Calculated properties

When monoclinic ScHf₂ (space group C2/c) is calculated with r²SCAN, the elastic constant (C44) is 57.0 GPa, the elastic constant (C55) is 57.3 GPa, the elastic constant (C66) is 55.2 GPa, the elastic constant (C15) is -0.8 GPa, the elastic constant (C25) is -0.1 GPa and the elastic constant (C35) is -0.5 GPa.
We ran r²SCAN on rhombohedral Ag₇MgF₁₂ (space group R3̄) and found that its elastic constant (C11) is 36.3 GPa, its elastic constant (C12) is 17.0 GPa, its elastic constant (C13) is 15.4 GPa, its elastic constant (C33) is 33.1 GPa, its elastic constant (C44) is 6.9 GPa and its elastic constant (C14) is 1.2 GPa.